First-principles data

In experiments on unstrained IrAl (Pm-3m), the density is 13.709 g/cm³ (X-ray). When IrAl (space group P3m1) (-3% biaxial strain in the (0001) plane) is calculated with GGA-PBE, the a-axis lattice constant is 2.777 angstrom, the cell parameter along the c axis is 16.79 angstrom, the ρ$_{calc}$ is 12.99 g/cc, the average distance from each atom to its closest neighbor is 2.565 angstrom, the minimum first-shell coordination distance d$_{min}$ of Ir is 2.533 angstrom and the longest Ir bond length in the first coordination shell is 2.862 angstrom.